| Formula | Symmetry | Case | measured | Method | Result |
|---|---|---|---|---|---|
| SrCuSeF | #129 | -2% uniaxial strain along [110] | - | GGA-PBEsol | softest optical mode frequency at q = 0 (negative if unstable) 47.61 cm⁻¹ |
| Mn | R-3m | at 15 GPa | - | HSE | softest optical mode frequency at q = 0 (negative if unstable) 54.71 cm⁻¹ |
| HfRh2Co | #123 | - | - | MACE-MPA-0 (machine-learned potential) | softest optical mode frequency at q = 0 (negative if unstable) 103.4 cm⁻¹ |
| NbPt | #123 | - | - | MACE-MPA-0 (machine-learned potential) | softest optical mode frequency at q = 0 (negative if unstable) 124.6 cm⁻¹ |
| Sc2S | #129 | +1.5% biaxial strain in the (100) plane | - | GGA-PBEsol | softest optical mode frequency at q = 0 (negative if unstable) 90.82 cm⁻¹ |
| ScLi2Sb | #123 | - | - | GGA-PBEsol | softest optical mode frequency at q = 0 (negative if unstable) 114.0 cm⁻¹ |
| NbAgCo3Ni | #160 | - | - | r²SCAN | softest optical mode frequency at q = 0 (negative if unstable) 121.9 cm⁻¹ |
| Hf2Mo | Cmcm | +2% uniaxial strain along [010] | - | GGA-PBEsol | softest optical mode frequency at q = 0 (negative if unstable) 73.73 cm⁻¹ |
| PtRh3 | #65 | on the lattice of PtPd3 | - | GGA-PBEsol | softest optical mode frequency at q = 0 (negative if unstable) 111.5 cm⁻¹ |
| Hf2SSeTe2 | #156 | - | - | r²SCAN+rVV10 | softest optical mode frequency at q = 0 (negative if unstable) 20.08 cm⁻¹ |
| Ba2Fe2OSe2F2 | #139 | - | - | GGA-PBEsol | softest optical mode frequency at q = 0 (negative if unstable) 65.68 cm⁻¹ |
| LaScAsTe | #160 | - | - | GGA-PBEsol | softest optical mode frequency at q = 0 (negative if unstable) 107.0 cm⁻¹; e-ph resistivity at room temperature (I ∥ ab) 42.02 μΩ·cm; c-axis resistivity due to electron-phonon scattering at room temperature 128.9 μΩ·cm; λ_ep 0.318; electronic MFP λ_e (T = 300 K) 4.305 nm |
| CaLaPtCu | #38 | - | - | HSE | softest optical mode frequency at q = 0 (negative if unstable) 78.64 cm⁻¹ |
| cubic KTaO3 | - | -2% uniaxial strain along [111] | - | GGA-PBEsol | softest optical mode frequency at q = 0 (negative if unstable) 72.19 cm⁻¹ |
| wurtzite BeTe | #186 | +1.5% biaxial strain in the (11-20) plane | - | GGA-PBEsol | softest optical mode frequency at q = 0 (negative if unstable) 65.90 cm⁻¹; mean κ_lat (T = 300 K) 60.90 W/mK; lattice thermal conductivity perpendicular to the c axis at room temperature 62.15 W/mK; κ_ph ∥ c at room temperature 58.40 W/mK; direction-averaged lattice contribution to the thermal conductivity at room temperature with every element isotopically pure 117.1 W/mK |
| ZnS | #186 | - | ZnS (sphalerite, F-43m): electronic permittivity = 5.2; ZnS (wurtzite, P63mc): size of the birefringence = 0.02; ZnS (zincblende, F-43m): refractive index = 2.36 (single crystal, n0) | GGA-PBEsol | softest optical mode frequency at q = 0 (negative if unstable) 19.96 cm⁻¹; mean high-frequency relative permittivity 6.088; mean long-wavelength refractive index 2.467; signed birefringence (n_ε − n_ω) 0.003 |